Compound  System  Method  Remark  Lower limit of lg(r_TiN(100)/r_SiO2) at 150 °C  Lower limit of lg(r_TiN(100)/r_SiO2) at 250 °C  Lower limit of lg(r_TiN(100)/r_SiO2) at 350 °C  Upper estimate of the log10 relative uptake rate, TiN (100) versus SiO2, at 150 °C  Upper estimate of the log10 relative uptake rate, TiN (100) versus SiO2, at 250 °C  Upper estimate of the log10 relative uptake rate, TiN (100) versus SiO2, at 350 °C
TiN(100) (bare) versus OH-terminated a-SiO2 at 4.1 per nm²  initial uptake of bis(ethylbenzene)molybdenum after the inhibitor ethanol (100 Pa; a full layer wherever it stays), precursor partial pressure 10 Pa  transition-state theory on r2SCAN+rVV10 (no better than guessing on published processes)  this method missed its lab check on sticking probabilities; first steps on ideal surfaces, not a film's selectivity; one patch of a glass that a learned potential made; the limits are for a further step that takes 1 s or no time; the slab has a lower form; this approach missed its lab check on selectivity; uptake on SiO2 is rough; uptake on TiN(100) is rough  -19.7  -15.8  -13.1  -18.2  -12.0  -7.7